Computed values

OsC3O3I2 (space group C2/m, no. 12)
functional: r²SCAN+rVV10 shifted to the HSE06 gap
refractive index n (λ → ∞): 2.07
electronic contribution to the dielectric constant: 4.30
refractive index at 589 nm: 2.17
double refraction at long wavelengths: 0.092
589 nm birefringence: 0.132
Vd: 14

Fe2InBr8 (space group Cm, no. 8)
functional: r²SCAN+U+rVV10 shifted to the HSE06 gap
refractive index n (λ → ∞): 2.07
electronic contribution to the dielectric constant: 4.29
refractive index at 589 nm: 2.09
double refraction at long wavelengths: 0.186
589 nm birefringence: 0.293
energy at which direct absorption first reaches 1 per micrometre: 1.65 eV

GaSn2Sb (space group I-42d)
functional: r²SCAN+rVV10
real relative permittivity (n² − k²) at 633 nm: 12
imaginary part of the dielectric function at 633 nm: 15

Pr2Mn3Sb4S12 (space group P-1)
functional: DFT (r2SCAN)
total magnetization excluding 4f moments: 0.00 μB per formula unit

Ta2Ru5Si (space group Pbam)
functional: DFT (r2SCAN)
real relative permittivity (n² − k²) at 633 nm: 15
imaginary part of the dielectric function at 633 nm: 21

LaPdGa4 (space group Cmcm, no. 63)
functional: DFT (r2SCAN)
ε″ (interband, 3 eV): 12
ε″ (interband, 5 eV): 7.1

ZrTiSbAs (space group P63mc)
functional: DFT (r2SCAN)
maximum ρλ over the transport axes: 46.2 ×10⁻¹⁶ Ω m²

Ti9InAl2 (space group P4/mmm, no. 123)
functional: DFT (r2SCAN)
occupation n_3d per Ti atom: 2.9
centroid of the occupied Ti 3d PDOS (EF = 0): -1.26 eV
occupation n_5s per In atom: 1.2
centroid of the occupied In 5s PDOS (EF = 0): -6.51 eV
occupation n_5p per In atom: 2.7
centroid of the occupied In 5p PDOS (EF = 0): -2.60 eV

PtSO4 (platinum(II) sulfate) (space group I222, no. 23)
functional: r²SCAN+rVV10
computed smallest direct gap including spin–orbit coupling (SOC): 2.06 eV

SnTe (space group R3m)
functional: r²SCAN with spin–orbit coupling
r2SCAN-calculated gap including spin-orbit effects: 0.09 eV
lab value: SnTe (Fm-3m): band gap 0.18 eV

Ga14AlSn (space group P4/mmm, no. 123)
functional: DFT (r2SCAN)
mean Bader atomic volume of gallium: 18.3 Å^3
mean Bader atomic volume of aluminum: 15.8 Å^3
mean Bader atomic volume of tin: 22.3 Å^3

K2H2P2O6·2H2O (space group P2_1/c, no. 14)
functional: hybrid DFT (HSE06)
computed energy band gap: 6.84 eV

K3PdSc2O6 (space group C2/m, no. 12)
functional: DFT (r2SCAN)
hole band mass in a direction inclined at 3° to [100]: 11 m0
effective hole mass parallel to b: 32 m0

ZnIn2Te2Se2 (space group P1, no. 1)
functional: r²SCAN+rVV10 shifted to the HSE06 gap
computed offset of the absorption onset above the band gap: 0.14 eV
energy at which direct absorption first reaches 10 per micrometre: 2.60 eV
α_direct at λ = 589 nm: 3.7 per μm
theoretical maximum power conversion efficiency of a 0.5 μm thick solar cell from direct absorption: 25.9 %

KNaAgP (space group P21/m)
functional: r²SCAN+rVV10
average volume per atom: 24.4 Å³/atom

NaTlNiF6 (space group P-31c, no. 163)
functional: r²SCAN+U shifted to the HSE06 gap
refractive index n (λ → ∞): 1.55
electronic contribution to the dielectric constant: 2.41
refractive index at 589 nm: 1.57
double refraction at long wavelengths: 0.067
589 nm birefringence: 0.074
Vd: 36

CsRbGeSe2S (space group C2/m)
functional: r²SCAN+rVV10 shifted to the HSE06 gap
computed offset of the absorption onset above the band gap: 0.35 eV
energy at which direct absorption first reaches 10 per micrometre: 3.61 eV
α_direct at λ = 589 nm: 0.00 per μm
theoretical maximum power conversion efficiency of a 0.5 μm thick solar cell from direct absorption: 4.7 %

LuGeO3Cl (space group C2/m, no. 12)
functional: r²SCAN shifted to the HSE06 gap
energy at which direct absorption first reaches 1 per micrometre: 5.98 eV
computed offset of the absorption onset above the band gap: 0.14 eV
energy at which direct absorption first reaches 10 per micrometre: 6.61 eV
α_direct at λ = 589 nm: 0.00 per μm
theoretical maximum power conversion efficiency of a 0.5 μm thick solar cell from direct absorption: 0.0 %

Nd(NO3)3·6H2O (space group P-1, no. 2)
functional: r²SCAN+rVV10
CBM effective mass: 23.00 m0

MgPd2Ga2 (space group P4/mbm, no. 127)
functional: DFT (r2SCAN)
average volume per atom: 15.7 Å³/atom

MgMn2I6 (space group C2/m, no. 12)
functional: r²SCAN+U+rVV10 shifted to the HSE06 gap
refractive index n (λ → ∞): 2.13
electronic contribution to the dielectric constant: 4.53
refractive index at 589 nm: 2.21
double refraction at long wavelengths: 0.051
589 nm birefringence: 0.062
Vd: 20

CoPtGa2 (space group P4/mmm, no. 123)
functional: DFT (r2SCAN)
magnitude of the Ga quadrupole coupling constant: 1.65 MHz
highest-frequency Ga NQR line: 0.824 MHz

La8Ir5Pt (space group I-4, no. 82)
functional: DFT (r2SCAN)
lanthanum 5d density of states at the Fermi energy per eV per lanthanum atom: 0.50
lanthanum 4f density of states at the Fermi energy per eV per lanthanum atom: 0.054
iridium 5d density of states at the Fermi energy per eV per iridium atom: 0.17
platinum 5d density of states at the Fermi energy per eV per platinum atom: 0.079

quaternary Heusler VFeCoAl (space group F-43m)
functional: DFT (r2SCAN)
magnetic moment: 0.00 μB/atom

LaRh3GaB (space group Cmcm)
functional: DFT (r2SCAN)
optical absorption per unit volume of a small spherical particle in water between 400 and 700 nm: 15 μm²/μm³
optical absorption per unit volume of a small spherical particle in water between 700 and 1350 nm: 5.1 μm²/μm³

C15H17Cl2NO (space group Cc, no. 9)
functional: r²SCAN+rVV10
nearest-neighbour C–H distance: 1.08 Å
smallest carbon–carbon separation d_min: 1.39 Å
nearest-neighbour C–O distance: 1.42 Å
nearest-neighbour C–N distance: 1.44 Å
nearest-neighbour C–Cl distance: 1.76 Å

C12H9AuCl3N3 (space group P-1, no. 2)
functional: r²SCAN+rVV10
mean Bader atomic volume of gold: 19.3 Å^3
mean Bader atomic volume of carbon: 10.2 Å^3
mean Bader atomic volume of nitrogen: 12.1 Å^3
mean Bader atomic volume of hydrogen: 6.2 Å^3
mean Bader atomic volume of chlorine: 31.0 Å^3

Pt2ZnAl2 (space group P4/mbm, no. 127)
functional: DFT (r2SCAN)
average volume per atom: 15.3 Å³/atom

SrCaZnGe (space group F-43m, no. 216)
functional: DFT (r2SCAN)
ħω_p: 0.81 eV
RMS Fermi velocity: 3.76 ×10⁵ m/s
ρ0λ product: 325 ×10⁻¹⁶ Ω m²

Cs2SrMgF6 (space group P4/mmm, no. 123)
functional: DFT (r2SCAN)
hole effective mass in the ab plane: 16 m0

CuScSe2 (space group P3m1)
functional: r²SCAN with spin–orbit coupling
energy separation between the VBM and the split-off band: 0.21 eV
spin-splitting energy ΔE (VB): 0.00 meV
valence-band spin-splitting constant: 0.08 eV Å
spin splitting ΔCB: 0.00 meV

Pd8Zn2In (space group Immm, no. 71)
functional: DFT (r2SCAN)
ε″ (interband, 3 eV): 11
ε″ (interband, 5 eV): 4.8